Simulation summary

β-silicon nitride, Pt on the Si site, q = -4, with off-site relaxation of the platinum atom by HSE06 hybrid DFT -> shortest Pt–N distance among the neighbors of Pt and of its initial site 2.03 angstrom, Pt–N stretching force constant for the nearest N among the neighbors of Pt and of its initial site 16.5 eV/Å², 2nd shortest Pt–N distance, counting neighbors of Pt and of its unrelaxed position 2.05 angstrom, Pt–N bond-stretching force constant k (2nd closest N among the neighbours of Pt and of its original site) 12.3 eV/Å², shortest Pt–Si distance among the neighbors of Pt and of its initial site 2.26 angstrom, Pt–Si stretching force constant for the nearest Si among the neighbors of Pt and of its initial site 12.2 eV/Å²